Computed values

RPBE//r2SCAN+rVV10 predicts that the reaction SiH3Cl(g) → SiH3* + Cl* (dissociative adsorption; SiH3 goes to the Si rest atom and Cl to the Si adatom) at an adatom and the nearest rest atom (bare Si and bare Si) on clean Si(111)-2×2 with adatoms (cell area 1.54 nm²) (remark: not checked against measurements) has an adsorption energy prior to reaction (negative values indicate binding) of 0.16 eV and a ΔE from reactants at infinite separation to product of -1.50 eV.
LDA on r2SCAN+rVV10 geometries gives a freestanding HfO$_{2}$ membrane with (100) faces and 6 cation layers, derived from the antipolar orthorhombic Pbca polymorph (indexing cell 10.0 Å × 5.2 Å × 5.0 Å, O-to-NH substitution density of 2 per 26 Å² per side) (remark: not checked against measurements; sensitive to the arrangement of H) a magnitude of the vacuum-level step across the film of 0.00 eV.
PBEsol (partly with r2SCAN force constants) + T-matrix and Boltzmann transport gives interstitial H in C in Fd-3m (neutral, 1 unpaired electron) (remark: the same calculation in r2SCAN missed its lab check; leaves out scattering by the defect's spin or reorientation; from a small supercell, whose images affect the defect strongly) a defect density required to reduce the lattice thermal conductivity by 10% at 300 K of 6.2e+18 per cm³ and a defect density required to reduce the lattice thermal conductivity by 50% at 300 K of 1.1e+20 per cm³.
r2SCAN+rVV10 gives La-substituted polar orthorhombic HfO$_{2}$ with La on 6.25% of cation sites and 1.56% of the O sites vacant to compensate it (biaxially strained (+1%) (001) film, one Hf$_{30}$La$_{2}$O$_{63}$ special quasi-random supercell, monodomain state, direction 1 the long axis and direction 3 the polar axis, with P measured from fluorite) (remark: not checked against measurements) an elastic tensor component C$_{44}$ of 90 GPa, an elastic tensor component C$_{55}$ of 76 GPa and an elastic tensor component C$_{66}$ of 110 GPa.
r2SCAN predicts that an ordered alloy with sulfur at a site fraction x = 1/8 on the arsenic sublattice of GaAs (gallium(III) arsenide) in F$\bar{4}$3m (modeled as electrically neutral Ga$_{8}$As$_{7}$S in a F$\bar{4}$3m cell) has a mean lattice parameter ⟨a⟩ (host-cell basis) of 5.682 Å and a volume difference from the pure host crystal per sulfur atom of 2.3 Å^3.
CCSD(T)//PBE0-D3(BJ) predicts that the gas-phase reaction Zn(NMe2)2 + NH3 → Zn(NH2)(NMe2) + HNMe2 (remark: not checked against measurements; the barrier from the reactants' complex may be much higher) has a single-step enthalpy barrier at 298 K from separated reactants of -2.1 kJ mol⁻¹.
r2SCAN gives a Zn atom (bonded to 4 O; 3.55 Å from the defect) at an O vacancy (charge 0; the missing O was bonded to 1 In and 3 Zn; nearest metals In at 1.5 Å, Zn at 1.7 Å, Zn at 2.4 Å, Zn at 2.4 Å and In at 3.4 Å) in amorphous indium-zinc oxide (1:1 In:Zn) (remark: such values missed their lab check; a learned potential made the glass) a ⁶⁷Zn quadrupolar coupling constant C_Q of 20.5 MHz and a quadrupolar asymmetry parameter η$_{Q}$ of 0.82.
TASK on r2SCAN geometries gives ZnO (P63mc) with Sn on 2.78% of the Zn sites (1.2×10²¹ cm⁻³) (periodic array of neutral dopants, at the undoped r2SCAN lattice, no spin-orbit coupling) (remark: not checked against measurements) a calculated mean energy of the in-gap impurity band above the valence band maximum of 1.89 eV, a calculated lower edge of the in-gap impurity band relative to the VBM of 1.39 eV, a calculated highest energy of the in-gap dopant band relative to the VB edge of 2.01 eV, an electron occupancy of the impurity band in the bandgap of 100 %, an in-gap IB weight on Sn of 24 % and a degree of localisation of the in-gap impurity band on the atoms neighbouring Sn of 47 %.
r2SCAN + transition-state theory with a kT/h prefactor gives a Si dangling bond (backed by two Si and one O) near the interface of SiO2 on Si(001) (1.2 Å into the Si from interface 1, total charge 0, reaction: Si• + H2 → Si-H + H) (remark: one path at one site in one model; the released atom ends up bonded, not free; the same calculation in HSE06 missed its lab check) a log10 of the ZPE-corrected forward rate constant in s⁻¹ at 125 °C of 4.0, a log10 of the ZPE-corrected forward rate constant in s⁻¹ at 400 °C of 7.9, a log10 of the ZPE-corrected reverse rate constant in s⁻¹ at 125 °C of -0.6 and a log10 of the ZPE-corrected reverse rate constant in s⁻¹ at 400 °C of 5.1.
r2SCAN predicts that hexagonal Ru (ruthenium metal) in P6$_{3}$/mmc (under isotropic tensile stress) has a Ru–Ru bond length (most elongated bond, mean linear strain ε = 0%) of 2.704 Å, a Ru–Ru bond length (most elongated bond, mean linear strain ε = 0.8%) of 2.727 Å, a Ru–Ru bond length (most elongated bond, mean linear strain ε = 2%) of 2.761 Å, a Ru–Ru bond length (most elongated bond, mean linear strain ε = 4%) of 2.819 Å, a Ru–Ru bond length (most elongated bond, mean linear strain ε = 6%) of 2.877 Å and a Ru–Ru bond length (most elongated bond, mean linear strain ε = 8%) of 2.936 Å.
r2SCAN ΔSCF predicts that an In atom (neighbours O at 2.03, 2.19, 2.24, 2.26, 2.29 and 2.30 Å; nearest metal Zn at 3.21 Å; 2.68 Å from the defect) at interstitial H (charge +1; as a hydroxyl; nearest metals Ga at 2.5 Å, Ga at 2.6 Å, In at 2.6 Å, In at 2.7 Å and In at 2.7 Å) in amorphous InGaZnO$_{4}$ cooled from the melt at 3 K/ps (remark: not checked against measurements; a learned potential made the glass; without the cell's charged background, about 0.2 eV higher per unit of positive charge) has an In 3d XPS binding energy shift vs. the mean over In atoms in the defect-free film of 0.26 eV.
ωB97M-V//r2SCAN+rVV10 predicts that Si(nPr)(OMe)3 adsorbed on amorphous SiO2 with 2.1 OSiMe3 and 2.1 OH per nm² (non-dissociative adsorption, θ = 0.69 nm⁻²) (remark: not checked against measurements; one small patch, and a learned potential made the glass; the surface is metastable, as it has a lower form) has an electronic adsorption energy ΔE$_{ads}$, exothermic negative of -0.95 eV.
PBEsol ΔSCF on r2SCAN+rVV10 geometries predicts that an S atom (bonded to 3 O and C) of intact adsorbed MeSO3H on am-Al$_{2}$O$_{3}$ with a surface OH concentration of 7.2 per nm² (adsorption density 0.90 nm⁻²) (remark: its lab check passed, but had no case like this; one small patch, and a learned potential made the glass; the surface is metastable, as it has a lower form; at best metastable, as a reacted form is lower) has a S 2p3/2 core-level binding energy (CLBE, from the surface's pre-adsorption vacuum level, aligned to one measured peak) of 173.93 eV.
r2SCAN+rVV10 gives one NO molecule in SiOCN (amorphous, 11 at% H, model formula Si$_{40}$O$_{40}$N$_{18}$C$_{10}$H$_{14}$) (static geometry at the minimum-energy site of one simulation cell, centre 3.13 Å from the closest atom of the guest-free glass, closest contact N···H = 2.80 Å) (remark: the glass is a bond-switching model; the search can miss sites where the gas takes an electron or reacts) a guest harm. vib. freq. (highest, glass fixed) of 1990 cm⁻¹, a 2nd highest harmonic frequency of the guest (host atoms fixed) of 110 cm⁻¹, a 3rd highest harmonic vibrational wavenumber of the guest in the rigid glass of 80 cm⁻¹, a harmonic vibrational frequency of the guest's 4th highest mode with the glass atoms frozen of 60 cm⁻¹ and a harmonic vibrational frequency of the guest's 5th highest mode with the glass atoms frozen of 50 cm⁻¹.
HSE06 + Boltzmann transport with a constant mean free path gives filled β-Mn-type Ni$_{2}$Mo$_{3}$N (relaxed using the r2SCAN functional) (remark: the same calculation in r2SCAN missed its lab check; may not be converged) an apparent carrier concentration from the magnitude of the mean Hall coefficient at 295 K of 1.47 ×10²² cm⁻³ and a Hall mobility per nm of mean free path at 295 K of 0.997 cm²/(V s).
ωB97X-D3(BJ) predicts that the transition state of the gas-phase ligand exchange TiBr4 + BCl3 → TiBr3Cl + BBrCl2 (singlet path, step 2 of 2) has a length of the Ti–Br bond that is cleaved in the reaction of 2.81 Å, a Ti-Br MBO (bond broken on reaction) of 0.40, a length of the B–Cl bond that is cleaved in the reaction of 2.36 Å, a B-Cl MBO (bond broken on reaction) of 0.38, a Ti-Cl internuclear distance for the bond formed in going from reactants to products of 2.28 Å and a Mayer bond order for the titanium–chlorine bond established in the course of the reaction of 0.90.
PBEsol (partly with r2SCAN force constants) + T-matrix and Boltzmann transport predicts that Ca on In's site in bixbyite In2O3 in Ia-3 (C2-symmetric In site, charge -1, no free-carrier scattering, 1e20 defects/cm³) (remark: the same calculation in r2SCAN missed its lab check on dopants that give free carriers) has an average phonon-defect relaxation rate 1/τ at 0.5 THz, mass mismatch only of 0.0071 ns⁻¹, an average phonon-defect relaxation rate 1/τ at 1 THz, mass mismatch only of 0.11 ns⁻¹, an average phonon-defect relaxation rate 1/τ at 1.5 THz, mass mismatch only of 0.52 ns⁻¹, an average phonon-defect relaxation rate 1/τ at 2 THz, mass mismatch only of 1.6 ns⁻¹, an average phonon-defect relaxation rate 1/τ at 3 THz, mass mismatch only of 7.7 ns⁻¹ and an average phonon-defect relaxation rate 1/τ at 4 THz, mass mismatch only of 28 ns⁻¹.
HSE06 (relaxed in HSE06) predicts that amorphous indium gallium oxide (1:2 In:Ga) with one O replaced by F (O site with Ga–O = 1.82 Å and In–O = 2.10, 2.21 Å before defect formation, E$_{F}$ = E$_{CBM}$, chemical potentials from ½F$_{2}$ and ½O$_{2}$) (remark: a learned potential made the glass; not checked against measurements; one site in one model; includes a lasting rearrangement of the glass) has a formation energy at charge -1 of 0.01 eV.
HSE06 gives interstitial F in WO3 in P21/c (remark: the guest may have taken a host atom's site) a minimum F–W interatomic distance in charge state +3 of 2.07 Å.
optB88-vdW//rev-vdW-DF2 predicts that SiH3SiH2 adsorbed on Mo(110) precovered with 6.2 Br per nm² (1.12 nm² cell) (remark: the same calculation in rev-vdW-DF2 missed its lab check on clean surfaces; an adsorbed state may be short-lived) has a ΔE$_{form}$ (ref. SiH$_{4}$(g) and H$_{2}$(g)) of -0.95 eV and an adsorption energy difference from the bare surface (positive if weaker) of 1.14 eV.
B2GP-PLYP-D3(BJ)//ωB97X-D3(BJ) gives the gas-phase dissociative ionization e⁻ + InMeI → InI⁺ + CH3 + 2 e⁻ (remark: not checked against measurements) a thermodynamic threshold energy at 0 K of 9.30 eV.
r2SCAN+rVV10 predicts that the reaction La-O + HF → La-F + H-O of one molecule with one La-O bond in amorphous LaAlO3 (at one 2.5 Å bond picked as typical, with the attacked La bonded to 8 O, and the leaving O to 1 Al and 3 La at angles of 92°, 98° and 104° to the bond) (remark: this method missed its lab check on reaction energies; a learned potential made the glass; other bonds change too; the search is unsure in glasses with a metal; the molecule falls apart with no barrier) has an energy of the product minus that of the free molecule plus the empty glass of -1.15 eV.
HSE06 ΔSCF on r2SCAN geometries gives an O atom (of a hydroxyl; neighbours In at 2.12 Å (which has 6 O), In at 2.27 Å (5 O), In at 2.31 Å (6 O); H at 1.002 Å; 1.0 Å from the defect) at interstitial H (charge +1; as a hydroxyl; nearest metals In at 2.7 Å, In at 2.7 Å, In at 2.8 Å, In at 2.8 Å and In at 2.9 Å) in amorphous mixed oxide of indium, gallium and zinc in the atomic proportions 10:1:1 (remark: a learned potential made the glass; without the cell's charged background, about 0.2 eV higher per unit of positive charge) an O 1s XPS binding energy shift vs. the mean over O atoms in the defect-free film of 1.69 eV.
PBEsol predicts that the aluminum vacancy on the Al/Sc-terminated (100) surface of Cu3Au-type Al$_{3}$Sc (unreconstructed surface, lowest-energy termination) (remark: the same calculation in r2SCAN missed its lab check on pure metals' adatoms; uses lower magnetic states in which it wasn't relaxed) has a migration energy of 2.59 eV and a ΔE$_{f}$ + ΔE$_{m}$ for diffusive transport, stoichiometric crystal at 300 °C of 3.68 eV.
optB88-vdW//r2SCAN+rVV10 predicts that the reaction N-H* + Si2H6 → N-SiH2(SiH3)* + H2 on amorphous Si$_{3}$N$_{4}$ with 4.3×10¹⁴ cm⁻² NH$_{2}$ and 4.3×10¹⁴ cm⁻² NH (surface cell area 1.16 nm²) (remark: r2SCAN+rVV10 missed its lab check on barriers; a lower path may exist; its edge-sharing tetrahedra may be unusually reactive; one patch of a glass that a learned potential made; the slab has a lower form) has an energy barrier with respect to the adsorbed state of 1.44 eV and a TS energy relative to separated reactants of 0.84 eV.
scalar-relativistic r2SCAN gives an isolated neutral K–Tc atom pair (lowest-energy electronic solution found, interaction potential in units of the bare nucleus–nucleus Coulomb energy) (remark: not checked against measurements) a φ(r = 0.6 Å) of 0.0429, a φ(r = 0.7 Å) of 0.0304 and a φ(r = 0.8 Å) of 0.0210.
HSE06 on r2SCAN geometries gives an O atom (neighbours Ga at 1.96 Å (which has 5 O), Zn at 2.10 Å (5 O), In at 2.13 Å (5 O), Ga at 2.20 Å (4 O); 1.94 Å from the defect) at an O vacancy (charge +1; the missing O was bonded to 1 In and 2 Ga; nearest metals Ga at 1.7 Å, Ga at 1.9 Å, In at 2.6 Å, Ga at 3.1 Å and Zn at 3.4 Å) in amorphous mixed oxide of indium, gallium and zinc in the atomic proportions 2:1:2 (remark: a learned potential made the glass; this form is never the stable one in HSE06) a s-like net spin within the atom's PAW radius of 0.005 electrons and a p-electron spin moment of the atom within its PAW sphere of 0.048 electrons.
r2SCAN gives the C$_\text{i}$–H$_\text{i}$ complex in 4H-silicon carbide (4H polytype, charge +1, on the C site with 4 Si at 1.88 to 1.90 Å, atom: Si with 4 C at 1.83 to 1.87 Å, 1.9 Å from the defect) a ground-state Bader charge of Si of 2.74 e and a Bader charge difference Δq of Si (defective minus pristine crystal) of 0.00 e.
HSE06 on r2SCAN+rVV10 geometries predicts that vacancy-compensated Sn-doped zinc-blende Zn$_{0.67}$Mg$_{0.33}$O (Sn on 2.08% and vacancies on 2.08% of cation sites) (no applied stress, one SQS realization with cell contents Zn$_{30}$Mg$_{16}$SnO$_{48}$) (remark: this method missed its lab check) has a calculated band-gap energy (counting any defect levels) of 2.6 eV.
r2SCAN+rVV10 with HSE06 band edges predicts that the point defect Mg$_\text{W}$ in 2H-tungsten disulphide has a (0/−) level relative to the valence band maximum of 0.36 eV, a (0/−) level's depth below the conduction band minimum of 1.22 eV, a (−/2−) level relative to the valence band maximum of 0.95 eV and a (−/2−) level's depth below the conduction band minimum of 0.63 eV.
r2SCAN+rVV10 predicts that the reaction Si-F + H2O → Si-OH + HF of one molecule with one Si-F bond in fluorosilicate glass (SiOF) with 7% F (modelled as Si36F8O68) (at one 1.58 Å bond picked as typical, with the attacked Si bonded to F at 1.58, O at 1.60, O at 1.61 and O at 1.61 Å, and the leaving F to 1 Si, in the product) (remark: the glass is a bond-switching model) has a separation between the Si under attack and the incoming molecule's O of 1.61 Å.
harmonic transition-state theory on rev-vdW-DF2 gives the reaction Ta((CH3)3CNH)(NH2)* → Ta((CH3)3CNH2)(NH)* on N-terminated ε-TaN(10-11) (remark: this method missed its lab check on barriers) a log₁₀ of the forward rate constant k$_{f}$ (s⁻¹) at 200 °C of -2.9, a log₁₀ of the forward rate constant k$_{f}$ (s⁻¹) at 300 °C of 0.1, a log₁₀ of the forward rate constant k$_{f}$ (s⁻¹) at 400 °C of 2.1 and a common logarithm of the rate constant of the back reaction in s⁻¹ at 300 °C of 2.9.